Simulation summary

| formula | case | theory | remark | oxygen-17 quadrupolar coupling C_Q [MHz] |
|---|---|---|---|---|
| amorphous InGaZnO₄ with a low mass density of 5.53 g cm⁻³ | O atom (bonded to 2 In and 2 Ga at 1.90 to 2.39 Å), defect-free, melt-quenched sample 8 | HSE06 on r2SCAN geometries | such values missed their lab check; a learned potential made the glass | 1.66 |